Simulation summary

compound; case; functional; remark; result
a 5-atom Co cluster on α-cristobalite SiO2(101) with 4.9 Si-H per nm²; lowest heaped or upright form; r2SCAN+rVV10; "may include a change of the surface itself; the heaped form may be barely stable, or a saddle"; "shortest Co-Co distance within the cluster 2.26 Å; shortest distance to a surface H atom 1.58 Å; net Bader charge on the cluster 0.35 e; net Hirshfeld spin moment on the cluster 7.5 μB; adhesion energy against the free cluster frozen in this shape (positive if bound) 1.16 eV"
Co_5 cluster on TiN(111) with NH at 100% of the next-layer N sites; lowest flat-lying form; r2SCAN+rVV10; "an idealized termination; the flat form isn't level"; "shortest Co-Co distance within the cluster 2.45 Å; shortest distance to a surface H atom 1.74 Å; net Bader charge on the cluster 2.29 e; net Hirshfeld spin moment on the cluster 0.2 μB; adhesion energy against the free cluster frozen in this shape (positive if bound) 7.30 eV"
6-atom Co cluster on the β-Si3N4(10-10) surface terminated by 4.5 NH2 and 4.5 NH per nm²; lowest heaped or upright form; r2SCAN+rVV10; an atom lies within the surface; "shortest Co-Co distance within the cluster 2.22 Å; shortest distance to a surface N atom 2.11 Å; net Bader charge on the cluster 0.01 e; net Hirshfeld spin moment on the cluster 13.7 μB; adhesion energy against the free cluster frozen in this shape (positive if bound) 3.11 eV"